First-principles data

AgScO2(01-12) [R-3m]/RuAs2(101) [Pnnm]
functional: r²SCAN+rVV10 with HSE06 band edges
valence band discontinuity ΔEv (positive if higher in AgScO2): -1.87 eV
conduction band discontinuity ΔEc (positive if higher in AgScO2): 0.652 eV

SrHCl(001) [P4/nmm]/LaOS(201) [Cmce]
functional: r²SCAN+rVV10 with HSE06 band edges
valence band discontinuity ΔEv (positive if higher in SrHCl): -1.89 eV
conduction band discontinuity ΔEc (positive if higher in SrHCl): 0.634 eV

InSb(110) [F-43m]/LaOF(100) [P4/nmm]
functional: r²SCAN+rVV10 with HSE06 band edges
valence band discontinuity ΔEv (positive if higher in InSb): 2.62 eV
conduction band discontinuity ΔEc (positive if higher in InSb): -3.69 eV

SnTe(100) [Fm-3m]/SnS2(0001) [P-3m1]
functional: r²SCAN+rVV10 with HSE06 band edges
valence band discontinuity ΔEv (positive if higher in SnTe): 2.12 eV
conduction band discontinuity ΔEc (positive if higher in SnTe): 0.0873 eV

Ba2ZrO4(001) [I4/mmm]/BaTiO3(100) [P4mm]
functional: r²SCAN+rVV10 with HSE06 band edges
valence band discontinuity ΔEv (positive if higher in Ba2ZrO4): -0.313 eV
conduction band discontinuity ΔEc (positive if higher in Ba2ZrO4): 1.01 eV

Pmc21 AlInN2(100) [wurtzite (11-20)] on Fm-3m RbF(100)
functional: r²SCAN+rVV10 with HSE06 band edges
valence band discontinuity ΔEv (positive if higher in AlInN2): 6.17 eV
conduction band discontinuity ΔEc (positive if higher in AlInN2): 0.948 eV

Pnnm FeP2(010) on Fd-3m Si(110), fit 3
functional: r²SCAN+rVV10 with HSE06 band edges
valence band discontinuity ΔEv (positive if higher in FeP2): -0.613 eV
conduction band discontinuity ΔEc (positive if higher in FeP2): -0.114 eV

WS2(0001) [P63/mmc]/Ba3V2O8(0001) [R-3m]
functional: r²SCAN+rVV10 with HSE06 band edges
valence band discontinuity ΔEv (positive if higher in WS2): 0.162 eV
conduction band discontinuity ΔEc (positive if higher in WS2): -3.68 eV

MnO(100) [Fm-3m]/Si(100) [Fd-3m]
functional: r²SCAN+rVV10 with HSE06 band edges
valence band discontinuity ΔEv (positive if higher in MnO): -1.13 eV
conduction band discontinuity ΔEc (positive if higher in MnO): 0.768 eV

F-43m InP(110) on Pnma LaYO3(100)
functional: r²SCAN+rVV10 with HSE06 band edges
valence band discontinuity ΔEv (positive if higher in InP): 2.07 eV
conduction band discontinuity ΔEc (positive if higher in InP): -2.90 eV

R-3c TeO3(10-11) on R-3c Al2O3(01-12), fit 3
functional: r²SCAN+rVV10 with HSE06 band edges
valence band discontinuity ΔEv (positive if higher in TeO3): -0.0255 eV
conduction band discontinuity ΔEc (positive if higher in TeO3): -5.07 eV

P63/mmc BN(0001) on R-3 CrCl3(0001)
functional: r²SCAN+rVV10 with HSE06 band edges
valence band discontinuity ΔEv (positive if higher in BN): 1.26 eV
conduction band discontinuity ΔEc (positive if higher in BN): 2.86 eV